Calculated properties

* YInO3 (yttrium indium oxide) (space group P6_3cm), antimony at the indium position, 1 out of 6: MACE-MPA-0 (machine-learned potential) substitution energy 1.34 eV